DFT results

formula	symmetry	system	functional	remark	result
Sr3P6O6N8	P-3, #147	Li replacing Sr, Wyckoff position 2d (1/3, 2/3, 0.12)	r2SCAN with HSE06 band edges	further charges may be stable	unpaired electrons (charge 0) 1; unpaired electrons (charge -1) 0.00
MgSiAsP	I212121	C on P's site	r2SCAN with HSE06 band edges	-	unpaired electrons (charge 0) 1; unpaired electrons (charge -1) 0.00
Tl2SiS3	P-1	interstitial Tl	r2SCAN+rVV10 with HSE06 band edges	-	unpaired electrons (charge +1) 0.00; unpaired electrons (charge 0) 1
barium calcium tungstate	I4/m, #87	O vacancy, Wyck. 4e, frac. coords [0, 0, 0.27]	r2SCAN with HSE06 band edges	further charges may be stable	unpaired electrons (charge +2) 0.00; unpaired electrons (charge +1) 1; unpaired electrons (charge 0) 0.00
αII-vanadium oxyphosphate	-	Ti replacing vanadium	r2SCAN+rVV10 with HSE06 band edges	further charges may be stable	unpaired electrons (charge +2) 1; unpaired electrons (charge 0) 1; unpaired electrons (charge -1) 0.00
AsS2	P2_1, #4	N replacing S, site 2a: 0.32 0.51 0.98	r2SCAN+rVV10 with HSE06 band edges	-	unpaired electrons (charge 0) 1; unpaired electrons (charge -1) 0.00
PdCuSbS3	P2_12_12_1, #19	Pd antisite on the Cu site	r2SCAN with HSE06 band edges	-	unpaired electrons (charge +1) 0.00; unpaired electrons (charge 0) 1; unpaired electrons (charge -1) 0.00
CuBaSeF	P4/nmm, #129	La replacing Ba	r2SCAN with HSE06 band edges	further charges may be stable	unpaired electrons (charge +1) 0.00; unpaired electrons (charge 0) 1
AuSbO3	C2/m	Fe on Sb's site	r2SCAN with HSE06 band edges	The perfect crystal gains by a distortion that a defect or a carrier set off in another calculation, so it is probably unstable at 0 K, and these numbers are for the undistorted form	unpaired electrons (charge -1) 2
C10H10Na2O8S2	P2_1/c, #14	H vacancy, Wyck. 4e, frac. coords [0.32, 0.24, 0.87]	r2SCAN+rVV10 with HSE06 band edges	-	unpaired electrons (charge 0) 1; unpaired electrons (charge -1) 0.00
Ga2AlN3	Imm2	interstitial N	r2SCAN with HSE06 band edges	-	unpaired electrons (charge +2) 1; unpaired electrons (charge +1) 2; unpaired electrons (charge 0) 1; unpaired electrons (charge -1) 0.00
C15H10Cl2O	P-1, #2	Cl vacancy, Wyck. 2i, x/a = 0.07, y/b = 0.94, z/c = 0.11	r2SCAN+rVV10 with HSE06 band edges	further charges may be stable	unpaired electrons (charge 0) 1
Ca2BaSi3O9	P-1, #2	La replacing Ba	r2SCAN with HSE06 band edges	further charges may be stable	unpaired electrons (charge +1) 0.00; unpaired electrons (charge 0) 1
AlGeO3	P-31m, #162	O vacancy	r2SCAN with HSE06 band edges	-	unpaired electrons (charge +2) 0.00; unpaired electrons (charge +1) 1; unpaired electrons (charge 0) 0.00
strontium nitrate	Pa-3, #205	Cl replacing O	r2SCAN with HSE06 band edges	-	unpaired electrons (charge +1) 0.00; unpaired electrons (charge 0) 1; unpaired electrons (charge -1) 0.00
Mg2Zn3SeS4	I-4m2	Co on Mg's site	r2SCAN with HSE06 band edges	further charges may be stable	unpaired electrons (charge +1) 4; unpaired electrons (charge 0) 3; unpaired electrons (charge -1) 2